First-principles data

Ag1 Pd2 Sb1(110) surface (Fm-3m, no. 225), t_film = 11.4 Å; DFT (LDA) (remark: doubtful: it includes the strain energy of another functional's geometry); E_surf 1.12 J/m2
Bi1 F3(110) surface (Cmcm, no. 63), t_film = 13.7 Å; DFT-PBEsol; EA 2.79 eV
AgAlS2 (Pna21), (100) surface, 16.4 Å film; DFT (LDA) (remark: doubtful: it includes the strain energy of another functional's geometry); E_surf 0.59 J/m2
MoPt3Cu2 (P4/mmm); DFT (r2SCAN); cell volume per atom 14.0 Å^3/atom
CaVGe3 (P63/mmc), (10-10) surface, 10.6 Å film; DFT (LDA); electron work function 4.05 eV
Pt3In (I4/mmm), (100) surface, 4.1 Å film; DFT (LDA); electron work function 5.09 eV
Ca2 Cd1 O3(10-10) surface (P-3m1, no. 164), t_film = 11.7 Å; r2SCAN-L; valence band maximum below the vacuum level 3.34 eV
Pb3 S2 Se4 Sn3(10-10) surface (P-3m1, no. 164), t_film = 10.9 Å; DFT (r2SCAN); avg. NN distance rNN 2.777 Å; slab thickness between the outermost nuclei 9.788 Å; minimum nearest-neighbour distance 2.675 Å